* ZnSiN2 (R3m): r2SCAN volume 10.5 Å³ per atom